* Sb-doped rocksalt AlN with 4.17% of the cation sites substituted, 0 GPa, Al46Sb2N48 quasirandom supercell, single configuration: DFT-LDA (remark: not checked against measurements) lattice constant a 4.068 Å
* polar Pca2₁ HfO2 with cation-site fractions of 6.25% Sr and 12.5% Nb, 0 GPa, Hf26Nb4Sr2O64 quasirandom supercell, single configuration: r²SCAN+rVV10 (remark: not checked against measurements) lattice constant a 5.249 Å, unit-cell parameter b 5.033 Å, unit-cell parameter c 5.089 Å
* magnesium and tin co-doped AlN, hexagonal BN-like polymorph with planarity enforced, 16.7% and 16.7% of cation sites respectively, 0 GPa, Al32Mg8Sn8N48 quasirandom supercell, single configuration: r2SCAN meta-GGA (remark: not checked against measurements) lattice constant a 3.400 Å, unit-cell parameter c 4.333 Å
* anatase TiO2 with 4 Sb_Ti + 1 Ti vacancy per 16 f.u., lowest-energy config. found, stress σ = 0, s.g. P1, ideal anatase axes a ≤ b: r²SCAN+rVV10 (remark: not checked against measurements) a 3.812 Å, b lattice parameter 3.839 Å, c-axis length 9.604 Å, V per formula unit 35.13 Å^3, largest departure of a unit-cell angle from 90° 0.1 °